First-principles data

Formula  Symmetry  Case  Functional  Remark  Result
monoclinic Na<sub>4</sub>IrO<sub>4</sub>  C2/m, monoclinic  -  r2SCAN  -  mean atomic volume 14 Å³/atom
trigonal MgYAu<sub>2</sub>Ga<sub>2</sub>  P-3m1, trigonal  -  rev-vdW-DF2  -  DOS near E<sub>F</sub> (about ±0.2 eV) 0.463 states/eV per atom
monoclinic ordered W<sub>0.5</sub>Mo<sub>0.5</sub>Si<sub>0.5</sub>Ge<sub>1.5</sub>  Cm, monoclinic  under uniaxial strain of +1% in the [100] direction  r2SCAN  without LO-TO splitting  maximum zone-center phonon frequency (no LO-TO splitting) 346 1/cm
rhombohedral FeZnSn<sub>2</sub>O<sub>6</sub>  R3, rhombohedral  -  PBEsol+SOC  -  DOS near E<sub>F</sub> (about ±0.2 eV) 0.503 states/eV per atom; largest atomic spin magnetic moment 3.632 μB; maximum magnitude of the site-projected orbital moment 0.126 μB